DFT results

r²SCAN gives Hf₃CN₂ (Immm) (remark: metallic, and in good metals electrons carry most of the heat) an electronic thermal conductivity κ_e at 300 K estimated using the Wiedemann-Franz law of 58 W m-1 K-1, a bulk modulus divided by modulus of rigidity of 1.41, a longitudinal speed of sound of 6.25 km s⁻¹, a transverse speed of sound of 3.77 km s⁻¹, a v_m of 4.17 km s⁻¹, a Θ_D of 543 K and a glass limit of κ_lat of 1.5 W m-1 K-1.